Simulation summary

crystal & case & theory & remark & result \\
\hline
H-covered Ge(111) & reaction CH3(g) + H* → CH4(g) (abstraction by a radical) at a surface Ge atom, 1.25 nm² cell & HSE06-D3(BJ)//r2SCAN+rVV10 with a CCSD(T) cluster correction & not checked against measurements; its electronic state is in doubt & reaction energy excluding product desorption (separated reactants to adsorbed products) -1.66 eV; desorption energy of the gas-phase product 0.11 eV \\
reaction [CH3][N]1[SiH]2[N]([CH3])[C]12[CH3]* → cyclo[C(CH3)(NCH3)N(CH3)SiH]* on Ni(111) & - & rev-vdW-DF2 & not checked against measurements & reaction energy at infinite separation of the adsorbed species 1.02 eV \\